Computed values

trigonal dititanium nitride (#164) / WC / density of states within about 0.2 eV of the Fermi level: 1.076 states/eV per atom / mean Fermi velocity: 2.109 10⁵ m/s
β-tin, +1% uniaxial strain parallel to [001] / DFT-PBEsol / density of states within about 0.2 eV of the Fermi level: 0.469 states/eV per atom / mean Fermi velocity: 12.66 10⁵ m/s / energy relative to the unstrained cell: 0.535 meV/atom / uniaxial stress, positive in tension: 0.725 GPa
ZrAg2In4 (P4/mmm) / optB88-vdW / density of states within about 0.2 eV of the Fermi level: 0.328 states/eV per atom
MgYAuAg (F-43m) / HSEsol / density of states within about 0.2 eV of the Fermi level: 0.532 states/eV per atom / mean Fermi velocity: 7.296 10⁵ m/s
orthorhombic Sc4BS3 (#65) / DFT-r2SCAN / density of states within about 0.2 eV of the Fermi level: 0.247 states/eV per atom
monoclinic BePb2SnTe4 (#10) / AM05 / density of states within about 0.2 eV of the Fermi level: 0.080 states/eV per atom
trigonal SnSiC (#164), -3% uniaxial strain parallel to [1-100] / DFT-r2SCAN / density of states within about 0.2 eV of the Fermi level: 0.095 states/eV per atom / energy relative to the unstrained cell: 9.788 meV/atom / uniaxial stress, positive in tension: -5.769 GPa
orthorhombic BaBiSe3 (#74) / optB88-vdW / density of states within about 0.2 eV of the Fermi level: 0.213 states/eV per atom
α-titanium (#194), +1% uniaxial strain parallel to [0001] / DFT-HSE06 / density of states within about 0.2 eV of the Fermi level: 0.567 states/eV per atom / mean Fermi velocity: 4.172 10⁵ m/s / energy relative to the unstrained cell: 1.146 meV/atom / uniaxial stress, positive in tension: 2.221 GPa
orthorhombic ordered Zr0.5Ti0.5Si2 (#38) / DFT (LDA) / density of states within about 0.2 eV of the Fermi level: 0.240 states/eV per atom
cubic MnIrCoSi (#216), at 12 gigapascals / DFT-r2SCAN / density of states within about 0.2 eV of the Fermi level: 0.214 states/eV per atom / mean Fermi velocity: 6.729 10⁵ m/s / spin polarisation near the Fermi level: 99.93 % / largest spin moment on one atom: 3.428 μB
tetragonal Lu2Pd2PBiO2 (#99) / r2SCAN+D3(BJ)-ATM / density of states within about 0.2 eV of the Fermi level: 0.594 states/eV per atom
monoclinic MoO2I2 (#15) / vdW-DF-cx / density of states within about 0.2 eV of the Fermi level: 0.234 states/eV per atom
NbIr3 (Pm-3m), +2.25% biaxial strain in the (001) plane, other dimensions held / AM05 / density of states within about 0.2 eV of the Fermi level: 0.432 states/eV per atom / mean Fermi velocity: 5.688 10⁵ m/s / energy relative to the unstrained cell: 34.65 meV/atom / mean in-plane stress, positive in tension: 16.14 GPa
Cr2Pt3 (I4/mmm), on the lattice of V2Pt3 / DFT-r2SCAN / density of states within about 0.2 eV of the Fermi level: 1.096 states/eV per atom / spin polarisation near the Fermi level: 56.61 % / largest spin moment on one atom: 2.908 μB
HfZrN2 (P-3m1) / DFT-HSE06 / density of states within about 0.2 eV of the Fermi level: 0.230 states/eV per atom
PbSTe (P63mc) / SCAN+rVV10 (remark: doubtful) / density of states within about 0.2 eV of the Fermi level: 0.720 states/eV per atom
rhombohedral HfNbCN (#160) / DFT-HSE06 / density of states within about 0.2 eV of the Fermi level: 0.280 states/eV per atom / mean Fermi velocity: 7.619 10⁵ m/s
monoclinic Ca3Cd2Sb4 (#12) / DFT-HSE06 / density of states within about 0.2 eV of the Fermi level: 0.105 states/eV per atom
tetragonal MoMgZn2 (#123), lattice parameters set to MoAgZn2 values / HSE12s / density of states within about 0.2 eV of the Fermi level: 0.417 states/eV per atom / mean Fermi velocity: 5.662 10⁵ m/s
cubic MgY3N (#221) / WC / density of states within about 0.2 eV of the Fermi level: 1.084 states/eV per atom
tetragonal BaIr2As2 (#139) / WC / density of states within about 0.2 eV of the Fermi level: 0.558 states/eV per atom
orthorhombic CaAg3Ga2 (#65), -2% biaxial strain parallel to (001) / DFT-HSE06 / density of states within about 0.2 eV of the Fermi level: 0.255 states/eV per atom / mean in-plane stress, positive in tension: -2.985 GPa
InB3N3As (R3m) / r2SCAN+rVV10 / density of states within about 0.2 eV of the Fermi level: 0.079 states/eV per atom